HfSSe (No. 12) by DFT (LDA) (remark: doubtful) → m$_e$* 0.44 m_e
ordered Ge$_{0.25}$Si$_{0.75}$O$_2$ (No. 5) by HSE06@PBE → theoretical minimum direct band gap 6.401 eV
ordered Sn$_{0.5}$Si$_{0.5}$O$_2$ (No. 216) by DFT-PBEsol → bulk elastic modulus 109 GPa
SnGeO4 (I-4m2) by DFT-PBE → formation enthalpy -1.5 eV per atom
Hf$_3$VO$_8$ (No. 71) by PET-OMat-S (machine-learned potential) → bulk elastic modulus 207 GPa
ZrMo$_3$C$_2$N$_2$ (No. 164) by DFT-r2SCAN → atomic volume 11 Å3/atom
GeCrTe3, sheet by DFT-PBE → ionization potential (IP) 5.0 eV
Ba$_3$Pb$_3$Ta$_4$S$_{16}$ (No. 12) by PET-OMat-S (machine-learned potential) (remark: without LO-TO splitting) → highest-frequency Γ mode without LO–TO splitting 457 cm^-1